Computed values

* Cu2ZnCdGa2S6 [P1], +1.2% biaxial strain in the (001) plane: BEEF-vdW conduction-band effective mass 0.13 m₀
* C18H14O2Se2 [P-1], -0.75% biaxial strain in the (010) plane: rVV10 (remark: doubtful) conduction-band effective mass 1.03 m₀
* C2H6N10O2 [P-1]: rVV10 (remark: doubtful) conduction-band effective mass 4.29 m₀
* β-PbO, +0.8% strain applied along the [001] axis: r2SCAN+D3(BJ) conduction-band effective mass 0.34 m₀
* Sr2AlBiO6 [I4/m]: WC conduction-band effective mass 0.37 m₀
* C2H6N4Se2 [P21/c]: r2SCAN+rVV10 (remark: doubtful) conduction-band effective mass 3.79 m₀
* monoclinic AlNbO4 [C2/m], +1.5% uniaxial strain along [010], other dimensions held: HSE06 (remark: doubtful) conduction-band effective mass 1.29 m₀
* HfCl4 [P2/c], (001) in-plane biaxial strain of +2%: rev-vdW-DF2 conduction-band effective mass 2.62 m₀
* Ba2BiTaO6 [C2/m], -3% strain applied along the [010] axis: PBEsol conduction-band effective mass 0.47 m₀
* KTaO2 [R3m]: r2SCAN conduction-band effective mass 0.75 m₀
* CaNaAuGeS4 [C2]: HSE06 conduction-band effective mass 0.39 m₀
* MgCdS2 [P-4m2]: PBEsol conduction-band effective mass 0.20 m₀
* TlSbSeTe [R3m]: HSE06 conduction-band effective mass 0.12 m₀
* V2Se3SH2 [Cm]: LDA (remark: doubtful) conduction-band effective mass 0.86 m₀
* LaTaO4 [Cmc21], [001], [100] shear strain component = +2.25%: HLE17 conduction-band effective mass 5.68 m₀
* CaZrSeO6 [P312]: PBEsol conduction-band effective mass 0.55 m₀
* ZnZrO3 [Pnma]: PBEsol conduction-band effective mass 0.42 m₀
* SnGeSi4N8 [Pm], +1% strain applied along the [100] axis: optB88-vdW conduction-band effective mass 0.43 m₀
* Sb4TeSe3Cl4 [P3m1], same cell size and shape as Sb4TeSe3Br4: r2SCAN+D4 conduction-band effective mass 0.28 m₀
* BSe [R-3m], under 1 GPa: HSE06+D3 conduction-band effective mass 0.33 m₀
* SiO2 [P6322], -1.6% strain applied along the [0001] axis: HSE06 conduction-band effective mass 0.58 m₀; vs experimental value: SiO2 (amorphous): electron mass 0.5 m_e (film, tunnelling effective mass, thermally grown thin oxide, Fowler-Nordheim tunnelling)
* CdS [R3m], +1.5% strain applied along the [1-100] axis: PBEsol conduction-band effective mass 0.12 m₀; vs experimental value: unstrained CdS (phase not stated): electron mass 0.21 m_e (averaged effective mass)
* Sn4TeS7 [P3m1], (0001) in-plane biaxial strain of +3%: LDA conduction-band effective mass 0.09 m₀
* In2Ga4Te3S3 [Cm]: r2SCAN+D3(BJ) conduction-band effective mass 0.31 m₀
* ZnCdTe2 [P-4m2], -1.5% strain applied along the [110] axis: r2SCAN-L conduction-band effective mass 0.10 m₀
* Cs2CaClI3 [Immm]: PBEsol conduction-band effective mass 0.33 m₀
* LiNbO3-type ZnSnO3, +3.6% uniaxial deformation along [1-100], cell otherwise fixed: PBEsol conduction-band effective mass 0.17 m₀
* InAlPAs [P3m1], +3% uniaxial strain along [1-100], other dimensions held: PBEsol conduction-band effective mass 0.08 m₀
* Li10SiP2S12 [P42mc]: HSE12s conduction-band effective mass 0.53 m₀
* Mg2HgZn2Se5 [R3m]: r2SCAN conduction-band effective mass 0.13 m₀
* RbAu2PSe4 [I222], +0.75% biaxial strain in the (001) plane: PBEsol conduction-band effective mass 0.70 m₀
* HgTlN3O6 [R3]: PBEsol conduction-band effective mass 0.45 m₀